1. GaNi9B8 (Cmcm): revTPSS ΔEf -0.30 eV per atom
2. Sn2PdLi (R3m), (0001) face: the study of adsorption in BEEF-vdW (on RPBE's structures) BEEF-vdW uncertainty in the adsorption energy of CH3 0.18 eV
3. wurtzite-stannite HgCu2SiS4: r2SCAN density ρ 5.24 g/cc, signed distance to the hull of all other phases (positive above) -1 meV/atom, E_coh 3.58 eV per atom; vs experimental value: density 5.218 g/cm³ (wurtz-stannite, 300 K, X-ray)
4. CaPd2Ag (I4/mmm), (114) surface: r2SCAN work function Φ 3.51 eV
5. VTiC (I-42d): r2SCAN ΔEf -0.63 eV per atom
6. Ag3Gd2CsTe5 (Cmcm): r2SCAN bulk modulus B0 35 GPa
7. Be2Lu2GeO7 (P-42_1m): r2SCAN cell volume per atom 10.5 Å³ per atom
8. Bi3SbTe2 (P3m1): r2SCAN+rVV10 cell volume per atom 34.2 Å³ per atom
9. Er3Ag4Sn4 (Immm): r2SCAN (remark: 4f moments left out) magnetization M 0.00 μ_B/atom
10. LiGe3P3 (Pbam): G0W0@r2SCAN (with r2SCAN's spin-orbit coupling added) minimum vertical band gap from one-shot GW with spin-orbit coupling 1.82 eV, calculated difference between the direct and fundamental band gaps (G0W0+SOC) 0.22 eV
11. CdMg4Te5 (I-4), gap: HSE06, wavelength: 589, thickness: 500: r2SCAN with independent particles and HSE06's gap, where absorption reaches 1 per μm absorption onset (α = 1 μm⁻¹) 2.98 eV
12. CdHg4TeSe4 (I-4m2): r2SCAN+rVV10 ΔEf -0.31 eV per atom
13. monoclinic Nb6C5, compare: mixture: RPBE against the same mixture relaxed again RPBE formation energy with respect to the mixture of competing phases -68 meV/atom
14. Cd2SiAs4 (Pnma), (001) surface: RPBE ΔE_CO* (RPBE) -0.04 eV
15. ZnInAlO4 (R3m): r2SCAN ΔEf -2.29 eV per atom
16. ZrRhGe (Pnma), (101) surface: r2SCAN non-dissociative H2O adsorption energy with the r2SCAN functional -1.12 eV
17. Nd4NaSe5 (I4/m), (001) face: r2SCAN hydrogen adsorption energy calculated with the r²SCAN functional 0.278 eV, r²SCAN adsorption energy of CO -0.64 eV, ΔE(H*) − ΔE(CO*) computed with r2SCAN 0.92 eV
18. lanthanum cobalt oxyphosphide (LaCoPO) (P4/nmm): r2SCAN density ρ 6.22 g/cc, signed distance to the hull of all other phases (positive above) -55 meV/atom, E_coh 5.82 eV per atom, total density of states (TDOS) at EF 0.22 per eV per atom
19. monoclinic strontium metaniobate, gap: HSE06, wavelength: 589, thickness: 500: r2SCAN with independent particles and HSE06's gap, at long wavelengths static refractive index in the independent-particle approximation 2.13, long-wavelength birefringence in the independent-particle approximation 0.103
20. Ga2BaAs2 (P2_1/c): r2SCAN+rVV10 shear modulus 28 GPa, E 69 GPa
21. Pd11La28Ge (Cm): r2SCAN maximum on-site magnetic moment 0.21 μ_B, saturation magnetization 0.00 T, magnitude of the spin polarization at the Fermi level 1 %
22. Ca3PtSb2 (Pnma), interstitial H: the study of a defect (r2SCAN+rVV10, against HSE06's band edges) defect formation energy at mid-gap under the most favorable growth conditions 0.47 eV
23. Pd3S2 (R32): r2SCAN+rVV10 cell volume per atom 16.9 Å³ per atom
24. Ta2Ni2Mg2O9 (P-3c1): r2SCAN+U+rVV10 density ρ 7.03 g/cc, signed distance to the hull of all other phases (positive above) 22 meV/atom